First-principles data

r2SCAN+rVV10 gives CsGaSe3 [P2_1/c, No. 14] an effective mass of electrons at an angle of 2° to the crystallographic a axis of 0.97 m₀, an electron effective mass along b of 1.0 m₀ and an electron effective mass at 2° from the normal to the ab plane of 1.2 m₀.
r2SCAN+rVV10 gives Y7InSe5 [Cmcm] a mean atoms-in-molecules (AIM) charge on Y of 1.52 e, a mean atoms-in-molecules (AIM) charge on In of -2.28 e and a mean atoms-in-molecules (AIM) charge on Se of -1.67 e.
r2SCAN gives CuNiRhS4 [Imma, No. 74] a ratio of absorption cross-section to particle volume for a small sphere suspended in water at wavelengths of 400 to 700 nm of 12 μm²/μm³ and a ratio of absorption cross-section to particle volume for a small sphere suspended in water at wavelengths of 700 to 1350 nm of 5.6 μm²/μm³.
r2SCAN+U gives ZnFeIrO6 [P-31c] an EFG Vzz (O) of -7.60 ×10²¹ V/m², an EFG asymmetry (O) of 0.14, a magnitude of e²qQ/h at the O site of 4.70 MHz and a highest O NQR frequency of 1.41 MHz.